First-principles data

| compound | functional | remark | result |
|---|---|---|---|
| CuInS2(110) [I-42d]/CuCl(110) [F-43m] interface | r²SCAN+rVV10 | - | work of separation 0.81 J m-2; minimum distance across the interface 2.18 angstrom; interface dipole Δ 0.00 eV |
| Ti6O(10-10) [P-31c]/GaN(10-10) [P63mc] interface | r²SCAN+rVV10 | - | minimum interfacial distance 1.93 angstrom; interface dipole Δ -0.59 eV |
| In0.6875Ga0.3125P/Al0.9375Ga0.0625As on Al0.9375Ga0.0625As(110) | HSE06+SOC | - | CBO (Al0.9375Ga0.0625As relative to In0.6875Ga0.3125P) 0.142 eV; VBO (In0.6875Ga0.3125P relative to Al0.9375Ga0.0625As) 0.159 eV; calculated Eg(In0.6875Ga0.3125P) 1.689 eV; calculated Eg(Al0.9375Ga0.0625As) 1.989 eV |
| AgCuS(010) [Cmcm]/CuBS2(110) [I-42d] heterostructure | r²SCAN+rVV10 with HSE06 band edges | - | VBO (AgCuS relative to CuBS2) 0.72 eV; CBO (AgCuS relative to CuBS2) -0.89 eV |
| Ir(111) on CaWO4(001) (scheelite structure) | r²SCAN+rVV10 | this method failed a lab check: a work of adhesion's change between two substrates | work of separation 0.66 J m-2; W_adh (upper limit 2 × metal surface energy) 0.66 J m-2; wetting angle θ 141 degrees |
| PtIn2 on ZnTe(001) | r²SCAN | - | energy per unit interface area 0.71 J m-2 |
| Co(0001) contact to single-layer WSSe (Se side down) | r²SCAN+rVV10 with HSE06 band edges | this method failed a lab check: a barrier's change between two contacts, against spectra | n-type SBH 0.881 eV; p-type SBH 1.049 eV |
| Hf2Si/Si(001) Schottky contact, with Ba segregated at the interface | r²SCAN | - | energy per unit interface area 1.04 J m-2 |